Computed values

With DFT (PBEsol), we obtain for Cs2AcLaSe3S (Pm) a speed of sound (shear waves, polycrystal) of 1.869 km s⁻¹ and a θD^el of 188.8 K.
With DFT (r2SCAN), we obtain for Mg3ZnSeTe3 (Cm) a speed of sound (shear waves, polycrystal) of 2.016 km s⁻¹ and a θD^el of 215.2 K.
Calculations on Co2Cu5Ni (P2/m) with MACE-MPA-0 (machine-learned potential) yield a speed of sound (shear waves, polycrystal) of 2.683 km s⁻¹ and a θD^el of 395.7 K.
With PET-OMAD-S (machine-learned potential), we obtain for YScS2 (P4/mmm) a speed of sound (shear waves, polycrystal) of 3.263 km s⁻¹ and a θD^el of 407.5 K.
With DFT (PBEsol), we obtain for CsScTe2 (Ama2) a speed of sound (shear waves, polycrystal) of 0.928 km s⁻¹ and a θD^el of 85.28 K.
With DFT (r2SCAN), we obtain for In3Ga2P3As2 (R3m) a speed of sound (shear waves, polycrystal) of 2.734 km s⁻¹ and a θD^el of 311.6 K.
With PET-OMAD-S (machine-learned potential), we obtain for K3AuSeS (R3c) a speed of sound (shear waves, polycrystal) of 1.525 km s⁻¹ and a θD^el of 159.2 K.
Calculations on LaY3Se8 (Cm) with hybrid DFT (HSE06) yield a speed of sound (shear waves, polycrystal) of 2.103 km s⁻¹ and a θD^el of 232.8 K.
With DFT (PBEsol), we obtain for Mg4Ga2AsPN8 (Pm) a speed of sound (shear waves, polycrystal) of 4.368 km s⁻¹ and a θD^el of 644.0 K.
Calculations on Sr2Lu2AgAuS6 (Amm2) with PET-OMAD-S (machine-learned potential) yield a speed of sound (shear waves, polycrystal) of 1.756 km s⁻¹ and a θD^el of 210.8 K.
With DFT (PBEsol), we obtain for BeHg2ZnTe4 (Pmm2) a speed of sound (shear waves, polycrystal) of 1.697 km s⁻¹ and a θD^el of 183.3 K.
Calculations on TaTiRh4Al6 (I4/mmm) with MACE-MPA-0 (machine-learned potential) yield a speed of sound (shear waves, polycrystal) of 3.392 km s⁻¹ and a θD^el of 462.1 K.
With DFT (r2SCAN), we obtain for Sc2Mn3Ir (R-3m) (remark: doubtful: it relaxed to a cell whose proportions differ from the given one's by over 8%) a speed of sound (shear waves, polycrystal) of 2.671 km s⁻¹ and a θD^el of 346.4 K.
Calculations on In2Ga2N3As (Cm) with DFT (PBEsol) yield a speed of sound (shear waves, polycrystal) of 2.636 km s⁻¹ and a θD^el of 349.6 K.
With DFT (PBEsol), we obtain for GaAl5N6 (P31m) a speed of sound (shear waves, polycrystal) of 5.587 km s⁻¹ and a θD^el of 840.8 K.
Calculations on Yb4Ag3PtSb4 (P-43m) with DFT (PBEsol) yield a speed of sound (shear waves, polycrystal) of 1.776 km s⁻¹ and a θD^el of 204.0 K.
With DFT (PBEsol), we obtain for Ba3CaTe4 (Cmmm) a speed of sound (shear waves, polycrystal) of 1.922 km s⁻¹ and a θD^el of 187.4 K.
With DFT (PBEsol), we obtain for W2CoNi (Pmm2) a speed of sound (shear waves, polycrystal) of 2.523 km s⁻¹ and a θD^el of 361.1 K.
Calculations on Be2Cd2SeTe3 (Fmm2) with DFT (PBEsol) yield a speed of sound (shear waves, polycrystal) of 2.038 km s⁻¹ and a θD^el of 228.6 K.
Calculations on MgZn5CdO7 (Cm) with MACE-MPA-0 (machine-learned potential) yield a speed of sound (shear waves, polycrystal) of 2.667 km s⁻¹ and a θD^el of 380.5 K.
Calculations on Mg2HgZnSeTe3 (Cm) with PET-OMat-S (machine-learned potential) yield a speed of sound (shear waves, polycrystal) of 1.679 km s⁻¹ and a θD^el of 176.3 K.
Calculations on La6Tl4AlGa (C2/m) with PET-OMat-S (machine-learned potential) yield a speed of sound (shear waves, polycrystal) of 1.334 km s⁻¹ and a θD^el of 143.4 K.
With DFT (PBEsol), we obtain for Na4Zr2Se3S3 (Cm) a speed of sound (shear waves, polycrystal) of 2.048 km s⁻¹ and a θD^el of 239.8 K.
With DFT (PBEsol), we obtain for WN (Pnma) a speed of sound (shear waves, polycrystal) of 3.757 km s⁻¹ and a θD^el of 576.8 K.